{"compound": "Y3Si4 (yttrium silicide)", "space_group": "Cmcm, no. 63", "method": "r2SCAN", "bulk modulus [GPa]": 79}
{"compound": "In2HfN2 (indium hafnium nitride)", "space_group": "P-3m1, no. 164", "method": "HSE06", "calculated least direct gap [eV]": 1.13, "calculated band gap with spin-orbit coupling [eV]": 0.90}
{"compound": "CsMg4As3 (cesium magnesium arsenide)", "space_group": "P4/mmm, no. 123", "method": "r2SCAN", "density [g/cm³]": 3.49, "energy above competing phases [meV/atom]": -19, "cohesive energy [eV/atom]": 2.85}
{"compound": "TaLa3Se3S4", "space_group": "P63, no. 173", "method": "r2SCAN", "density [g/cm³]": 5.43, "energy above competing phases [meV/atom]": 29, "cohesive energy [eV/atom]": 5.53}
{"compound": "CsNiAl2Si (cesium nickel aluminum silicide)", "space_group": "P4/nmm, no. 129", "method": "r2SCAN+rVV10", "density [g/cm³]": 4.30, "energy above competing phases [meV/atom]": 111, "cohesive energy [eV/atom]": 3.88, "states at Fermi level [per eV per atom]": 0.21}
{"compound": "Al4SnSb2Te", "space_group": "I-4", "method": "G0W0 from r2SCAN (with r2SCAN's spin-orbit coupling added)", "calculated least direct gap by G0W0 with spin-orbit coupling [eV]": 1.51, "calculated excess of the least direct gap over the band gap by G0W0 with spin-orbit coupling [eV]": 0.03}
{"compound": "L12 AlFe3", "system": "(111) surface", "method": "r2SCAN", "work function [eV]": 4.77}
{"compound": "ordered In1.5Ga0.5O3", "space_group": "R-3, no. 148", "method": "HSE06", "calculated least direct gap [eV]": 3.08, "calculated band gap with spin-orbit coupling [eV]": 3.00}
{"compound": "CaZn4Al10Te20 (calcium zinc aluminum telluride)", "space_group": "I-4, no. 82", "method": "HSE06", "calculated band gap [eV]": 2.65}
{"compound": "Ga5Gd3O12 garnet", "method": "r2SCAN, with faces that a learned potential relaxed and DFT didn't", "formation energy of a 5 nm particle, from slabs that a learned potential relaxed and DFT didn't [eV per atom]": -2.598}
{"compound": "SrBaSiO4", "space_group": "Pnma, no. 62", "method": "HSE06", "calculated band gap [eV]": 6.54}
{"compound": "BaSi2O5", "space_group": "Pnma, no. 62", "method": "r2SCAN", "mean surface energy of the equilibrium shape [J/m²]": 0.90, "share of the equilibrium shape on its main form of face [%]": 51, "flatness of the equilibrium shape": 1.99, "elongation of the equilibrium shape": 1.13, "sphericity of the equilibrium shape": 0.82, "formation energy of a 5 nm particle [eV per atom]": -3.052}
{"compound": "GaSiO3", "space_group": "P-31m", "method": "r2SCAN", "density [g/cm³]": 4.24, "energy above competing phases [meV/atom]": 59, "cohesive energy [eV/atom]": 5.67}
{"compound": "Mn2VAl", "space_group": "Fm-3m", "method": "r2SCAN", "shear modulus [GPa]": 82, "Young's modulus [GPa]": 195}
{"compound": "BiCu16Zn7AlGe7S32", "space_group": "Cm", "method": "B3LYP", "calculated band gap [eV]": 1.58}
{"compound": "tetragonal AuCsI3 perovskite", "space_group": "I4/mmm, no. 139", "method": "r2SCAN+rVV10", "formation energy [eV per atom]": -0.82}